{"formula": "(11-20) CaPtP surface", "sg": "P-6m2", "case": "film 16.1 angstroms in thickness", "xc": "DFT-PBEsol", "specific surface energy [J/m^2]": 1.3}